Computed values

loss of OH⁺ from gaseous AcOH⁺ to leave neutral CH$_3$CO, parent molecule: acetic acid
functional: ωB97M-V//ωB97X-D3(BJ)
remark: not checked against measurements
dissociation energy at 0 K: 7.19 eV

gas-phase dissociation Ti(MeCp)I3⁻ → Ti(MeCp)I2⁻ + I
functional: ωB97M-V//ωB97X-D3(BJ)
remark: not checked against measurements; far from the other functionals
dissociation energy at 0 K: 2.77 eV

gas-phase dissociation SnH(OMe)2⁻ → SnH(OMe)⁻ + OCH3
functional: ωB97M-V//ωB97X-D3(BJ)
remark: not checked against measurements
dissociation energy at 0 K: 3.41 eV

cleavage of the free Ge(SH) cation into Ge⁺ and a neutral SH fragment
functional: ωB97M-V//ωB97X-D3(BJ)
remark: not checked against measurements
dissociation energy at 0 K: 3.70 eV

anion dissociation (GeH$_3$I⁻ → GeH$_2$I + H⁻, gas phase)
functional: ωB97M-V//ωB97X-D3(BJ)
remark: not checked against measurements
dissociation energy at 0 K: 3.35 eV

the gas-phase dissociation CuCp(PF3)⁺ → CuCp + PF3⁺
functional: ωB97M-V//ωB97X-D3(BJ)
remark: not checked against measurements
dissociation energy at 0 K: 5.31 eV

ZnH(CF$_3$)⁺ → H⁺ + Zn(CF$_3$) in the gas phase
functional: ωB97M-V//ωB97X-D3(BJ)
remark: not checked against measurements
dissociation energy at 0 K: 6.65 eV

loss of SiH$_3$⁺ from gaseous Co(SiH$_3$)(CO)$_3$⁺ to leave neutral Co(CO)$_3$
functional: ωB97M-V//ωB97X-D3(BJ)
remark: not checked against measurements; the double hybrid and the other functionals disagree
dissociation energy at 0 K: 2.83 eV

gas-phase dissociation ZnEt(vinyl)⁻ → ZnEt⁻ + C2H3
functional: ωB97M-V//ωB97X-D3(BJ)
remark: not checked against measurements; the ion is at best metastable
dissociation energy at 0 K: 2.22 eV

anion dissociation (COF$_2$⁻ → FCO + F⁻, gas phase)
functional: ωB97M-V//ωB97X-D3(BJ)
remark: not checked against measurements
dissociation energy at 0 K: 1.92 eV

the gas-phase dissociation SnCl3(StBu)⁻ → SnCl2(StBu) + Cl⁻
functional: ωB97M-V//ωB97X-D3(BJ)
remark: not checked against measurements
dissociation energy at 0 K: 2.07 eV

gas-phase dissociation InCl3(py)⁻ → InCl3⁻ + pyridine, py: pyridine
functional: ωB97M-V//ωB97X-D3(BJ)
remark: not checked against measurements
dissociation energy at 0 K: 0.33 eV